rev-vdW-DF2 gives the band of the antisymmetric Hf-N stretch of N bonded to two C and Hf (mixed with the rock of CH3 bonded to N; one mode per cell) at the reacting site after the step N-H* + Hf(NMe2)4 → N-Hf(NMe2)3* + HNMe2 on β-Si3N4(0001) with 6.0 NH2 and 6.0 NH per nm² (1.5 nm² cell) (remark: not checked against measurements; the product may have lower forms; less sure, as it couples to atoms that were held) an absolute IR intensity A per cell (E-field perpendicular to the surface) of 6.9 km/mol.

r2SCAN-D4//ωB97X-D3(BJ) predicts that the reactant complex of the gas-phase protolysis AlH(CH3)2 + H2O2 → AlH(CH3)(OOH) + CH4 (singlet) (remark: not checked against measurements) has a H − H(separated reactants) at 298 K of -80.9 kJ/mol.

LAK on r2SCAN geometries gives a Zn atom (bonded to 4 O at 1.93 to 2.04 Å) (the lower in coupling of 2 such) in amorphous Ga-Zn oxide (Ga:Zn = 1:2) (defect-free, quenched sample 4) (remark: such values missed their lab check; a learned potential made the glass) a ⁶⁷Zn quadrupolar coupling constant C_Q of -14.5 MHz.

harmonic transition-state theory on r2SCAN+rVV10//rev-vdW-DF2 predicts that the surface reaction CH3OH* → CH3* + OH* on the (211) facet of Rh precovered with 1.7 acac nm⁻² (1.78 nm² cell, acac: acetylacetonate) (remark: the same calculation in rev-vdW-DF2 missed its lab check on clean surfaces' barriers; the slab's lower magnetic state isn't used) has a log10 of the forward rate coefficient in s⁻¹ at 200 °C of -4.0, a log10 of the forward rate coefficient in s⁻¹ at 300 °C of -1.0, a log10 of the forward rate coefficient in s⁻¹ at 400 °C of 1.1, a log10 of the reverse rate coefficient in s⁻¹ per surface site at 300 °C, for unit coverages of the reacting species of -8.9 and a base-10 logarithm of the reaction probability per incident gas molecule at 300 °C, if not blocked by the layer of -7.5.